DFT results

At the r2SCAN with half a core hole level, an O atom (neighbours Zn at 1.97 Å (which has 4 O), Zn at 1.98 Å (4 O), In at 2.09 Å (5 O), Zn at 2.27 Å (4 O); 2.37 Å from the defect) at an O vacancy (charge 0; the missing O was bonded to 1 In and 3 Zn; nearest metals Zn at 1.7 Å, Zn at 1.9 Å, In at 2.0 Å, Zn at 2.5 Å and Ga at 3.5 Å) in a-InGaZnO4 (1 eV broadening, energy scale calibrated to ZnO's measured peak) (remark: such values missed their lab check; a learned potential made the glass; it may ionize in a larger cell) shows a X-ray absorption peak energy Ep (O K edge, 5th of 5 peaks) of 542.0 eV.
According to LAK with a full core hole on r2SCAN geometries, an O atom (neighbours Zn at 1.99 Å (which has 5 O), In at 2.00 Å (5 O), In at 2.05 Å (5 O)) in amorphous In-Ga-Zn oxide (In:Ga:Zn = 10:1:1) (defect-free, quenched sample 2, 1 eV broadening, energy scale calibrated to ZnO's measured peak) (remark: such values missed their lab check; a learned potential made the glass) has a X-ray absorption peak energy Ep (O K edge, 5th of 5 peaks) of 545.0 eV.
At the r2SCAN with a full core hole level, an O atom (neighbours Ga at 1.96 Å (which has 5 O), In at 2.07 Å (5 O), In at 2.12 Å (6 O); 3.97 Å from the defect) at an O vacancy (charge 0; the missing O was bonded to 2 Ga and 1 Zn; nearest metals Zn at 1.6 Å, Ga at 1.6 Å, Ga at 1.6 Å, Ga at 3.1 Å and Ga at 3.3 Å) in amorphous multicomponent oxide with In, Ga and Zn cations in a mole ratio of 1:2:1 (1 eV broadening, energy scale calibrated to ZnO's measured peak) (remark: such values missed their lab check; a learned potential made the glass) shows a X-ray absorption peak energy Ep (O K edge, 5th of 5 peaks) of 546.1 eV.
At the r2SCAN with half a core hole level, an O atom (neighbours Zn at 2.06 Å (which has 4 O), In at 2.14 Å (6 O), In at 2.15 Å (6 O), In at 2.20 Å (5 O)) in amorphous In-Ga-Zn oxide (In:Ga:Zn = 4:2:3) (defect-free, quenched sample 1, 1 eV broadening, energy scale calibrated to ZnO's measured peak) (remark: such values missed their lab check; a learned potential made the glass) shows a X-ray absorption peak energy Ep (O K edge, 5th of 5 peaks) of 544.2 eV.